## NaTlS (P3m1)
WC results
hole effective mass (harmonic mean over directions): 0.782 mₑ

## FrCs3At4 (Im-3m)
DFT (r2SCAN) results
hole effective mass (harmonic mean over directions): 0.877 mₑ
highest phonon frequency at q = 0 for the cell used in the calculation: 54.73 cm-1
formation energy referenced to the Pm$\bar{3}$m phases of FrAt and CsAt: 0.859 meV per atom

## RbHg$_2$InSe$_4$ (No. 23)
DFT (PBEsol) results
remark: doubtful
hole effective mass (harmonic mean over directions): 1.367 mₑ

## AlIn$_3$Si$_2$S$_2$ (No. 5)
DFT-LDA results
hole effective mass (harmonic mean over directions): 0.213 mₑ

## Mg2Ge2PAs3 (C2)
DFT (r2SCAN) results
hole effective mass (harmonic mean over directions): 0.229 mₑ

## CsCdInBr$_2$Cl$_4$ (No. 5)
DFT (PBEsol) results
remark: doubtful
hole effective mass (harmonic mean over directions): 5.398 mₑ

## Pb$_2$Nb$_2$O$_7$ (No. 12)
LAK results
hole effective mass (harmonic mean over directions): 0.996 mₑ

## Cd$_4$Hg$_2$S$_3$Te$_2$Se (No. 8)
HISS results
hole effective mass (harmonic mean over directions): 0.285 mₑ
formation energy referenced to the Cm phases of Cd$_4$Hg$_2$S$_3$Te$_3$ and Cd$_4$Hg$_2$S$_3$Se$_3$: 9.700 meV per atom

## CsGeFBr$_2$ (No. 11)
DFT (r2SCAN) results
hole effective mass (harmonic mean over directions): 1.103 mₑ

## BaSrCa$_2$Si$_2$ (No. 31)
DFT (r2SCAN) results
hole effective mass (harmonic mean over directions): 0.629 mₑ

## Li$_7$O$_2$Cl$_3$ (No. 139)
DFT (r2SCAN) results
remark: doubtful
hole effective mass (harmonic mean over directions): 1.710 mₑ

## BaCaScTaO6 (F-43m)
r2SCAN+D3(BJ)-ATM results
remark: doubtful
hole effective mass (harmonic mean over directions): 1.312 mₑ

## Cu4SiGeS4Te2 (Cm)
r2SCAN+SOC results
hole effective mass (harmonic mean over directions): 0.313 mₑ

## SrHOI (P63mc)
DFT (r2SCAN) results
hole effective mass (harmonic mean over directions): 0.890 mₑ

## CdBeZn$_2$S$_4$ (No. 160)
DFT (r2SCAN) results
hole effective mass (harmonic mean over directions): 0.576 mₑ

## BaAl2Te4 (Cccm)
WC results
hole effective mass (harmonic mean over directions): 0.589 mₑ